{"compound": "PdMgLiF6", "space_group": "P4_2nm", "method": "r²SCAN", "d_NN(Mg–F) [Å]": 1.94, "d_NN(Pd–F) [Å]": 1.94, "d_NN(Li–F) [Å]": 1.95}
{"compound": "AlCu2BiS4", "space_group": "I-42m", "method": "r²SCAN", "d_NN(Al–S) [Å]": 2.26, "d_NN(Cu–S) [Å]": 2.33, "d_NN(Bi–S) [Å]": 2.71}
{"compound": "AuPtPd2Sc4", "space_group": "R-3m", "method": "r²SCAN", "d_NN(Sc–Pd) [Å]": 2.80, "d_NN(Sc–Pt) [Å]": 2.82, "d_NN(Sc–Au) [Å]": 2.89}
{"compound": "half-Heusler NiYSb", "method": "r²SCAN", "d_NN(Ni–Sb) [Å]": 2.74, "d_NN(Y–Ni) [Å]": 2.74}
{"compound": "PdMn2Te4", "space_group": "Fd-3m", "method": "r2SCAN+rVV10", "d_NN(Pd–Te) [Å]": 2.60, "d_NN(Mn–Te) [Å]": 2.73}
{"compound": "WZn2CuO6", "space_group": "P2_1/c", "method": "r²SCAN", "d_NN(Cu–O) [Å]": 1.84, "d_NN(W–O) [Å]": 1.88, "d_NN(Zn–O) [Å]": 1.99}
{"compound": "In6Cu3Co", "space_group": "P3m1", "method": "r²SCAN", "d_NN(Co–In) [Å]": 2.58, "d_NN(Cu–In) [Å]": 2.64}
{"compound": "ZnCr(BO3)2", "space_group": "R-3", "method": "r2SCAN+U", "d_NN(B–O) [Å]": 1.38, "d_NN(Cr–O) [Å]": 1.92, "d_NN(Zn–O) [Å]": 2.11}
{"compound": "Ni5IrSe12", "space_group": "C2/m", "method": "r2SCAN+rVV10", "d_NN(Ni–Se) [Å]": 2.37, "d_NN(Ir–Se) [Å]": 2.47}
{"compound": "GaAgMg2", "space_group": "P4/mmm", "method": "r²SCAN", "d_NN(Mg–Ag) [Å]": 2.87, "d_NN(Mg–Ga) [Å]": 2.88}
{"compound": "AmKSe2", "space_group": "R-3m", "method": "r2SCAN+rVV10", "d_NN(Am–Se) [Å]": 2.93, "d_NN(K–Se) [Å]": 3.30}
{"compound": "Cs2PdI6", "space_group": "I4/mmm", "method": "r2SCAN+rVV10", "d_NN(Pd–I) [Å]": 2.65, "shortest I–I distance [Å]": 2.90, "d_NN(Cs–I) [Å]": 3.92}
{"compound": "Pr3WO9B", "space_group": "P6_3", "method": "r²SCAN", "d_NN(B–O) [Å]": 1.37, "d_NN(W–O) [Å]": 1.88, "d_NN(Pr–O) [Å]": 2.38}
{"compound": "TaCuBaSe4", "space_group": "P2_1/m", "method": "r2SCAN+rVV10", "d_NN(Ta–Se) [Å]": 2.36, "d_NN(Cu–Se) [Å]": 2.39, "d_NN(Ba–Se) [Å]": 3.31}
{"compound": "VTiSi2As2", "space_group": "P4mm", "method": "r²SCAN", "shortest Si–Si distance [Å]": 2.42, "d_NN(V–Si) [Å]": 2.56, "d_NN(V–As) [Å]": 2.61, "d_NN(Ti–As) [Å]": 2.63}
{"compound": "PaNCl", "space_group": "Pmmn", "method": "r2SCAN+rVV10", "d_NN(Pa–N) [Å]": 2.26, "d_NN(Pa–Cl) [Å]": 2.81}
{"compound": "Tc2La3O10", "space_group": "C2/m", "method": "r²SCAN", "d_NN(Tc–O) [Å]": 1.85, "d_NN(La–O) [Å]": 2.39}
{"compound": "GaIr2RhSc4", "space_group": "R-3m", "method": "r²SCAN", "d_NN(Sc–Rh) [Å]": 2.76, "d_NN(Sc–Ir) [Å]": 2.78, "d_NN(Sc–Ga) [Å]": 2.83}
{"compound": "triclinic NbRbO3", "method": "r²SCAN", "d_NN(Nb–O) [Å]": 1.78, "d_NN(Rb–O) [Å]": 2.76}
{"compound": "VLi2OF4", "space_group": "Cc", "method": "r2SCAN+U", "d_NN(V–O) [Å]": 1.64, "d_NN(Li–F) [Å]": 1.87, "d_NN(V–F) [Å]": 1.90}
{"compound": "Mo2Nb2Ta3", "space_group": "R-3m", "method": "r²SCAN", "d_NN(Ta–Mo) [Å]": 2.72, "d_NN(Nb–Mo) [Å]": 2.75}
{"compound": "Rh2PdAl8", "space_group": "P-1", "method": "r²SCAN", "shortest Al–Al distance [Å]": 2.44, "d_NN(Rh–Al) [Å]": 2.51, "d_NN(Pd–Al) [Å]": 2.58}
{"compound": "HfGaAl2", "space_group": "I4/mmm", "method": "r²SCAN", "shortest Al–Al distance [Å]": 2.75, "d_NN(Hf–Ga) [Å]": 2.75}
{"compound": "Sn2PdRhSr", "space_group": "P4/nmm", "method": "r²SCAN", "d_NN(Rh–Sn) [Å]": 2.60, "d_NN(Pd–Sn) [Å]": 2.68, "d_NN(Sr–Pd) [Å]": 3.44}